At the PBEsol on rescaled r2SCAN geometries level, a freestanding 1.8-nm-thick (112)-oriented thin film of AsTa [I41md] (asymmetric slab of 16 atomic layers, Ta-terminated top surface, T = 300 K, transport along [1-10]) (remark: not checked against measurements; functionals differ widely on its moments) shows a ballistic conductance per unit width of 3.43 G₀/nm, a ballistic electrical conductance divided by cross-section area of 0.148 ×10¹⁵ S/m², a (G_bal/A)/(G_bal/A)_bulk of 3.39 and a fraction of bulk conductivity at the same constant scattering time of 0.939.
According to scalar-relativistic Hartree-Fock, a neutral Te atom interacting with a neutral Os atom in vacuum (energy: CM frame, scattering: classical, potential: repulsive part, state: lowest found) (remark: not checked against measurements) has a diffusion cross section at 100 eV of 5.87 Å², a diffusion cross section at 300 eV of 3.80 Å², a diffusion cross section at 1000 eV of 2.17 Å² and a diffusion cross section at 3000 eV of 1.22 Å².
According to harmonic transition-state theory on r2SCAN+rVV10//rev-vdW-DF2, c-[C(CH)CHCHCHCH]* + O* → c-[C(C)CHCHCHCH]* + OH* on Ru(0001) (remark: the same calculation in rev-vdW-DF2 missed its lab check on barriers) has a log10 of the forward reaction rate per site in s⁻¹ at unit coverages and 200 °C of -2.4, a log10 of the forward reaction rate per site in s⁻¹ at unit coverages and 300 °C of 0.4, a log10 of the forward reaction rate per site in s⁻¹ at unit coverages and 400 °C of 2.3 and a lg(k_rev/s⁻¹) at 300 °C, site-normalised, unit coverages of 4.3.
According to PBEsol on HSE06 geometries, Al on Si's site in β-Si3N4 [P63/m] (charge 0, spin 1/2, about Cs symmetry, nucleus: N with 2 Si at 1.77 Å and 1 Al at 1.91 Å, with the most spin) has an isotropic part of the nitrogen-14 hyperfine tensor of 11.7 MHz, an axial part b of the ¹⁴N hyperfine interaction (A∥ = a_iso + 2b) of 21.6 MHz, a C_Q(¹⁴N) of 1.81 MHz and a N↑ − N↓ in the atom's Voronoi cell of 0.441 electrons.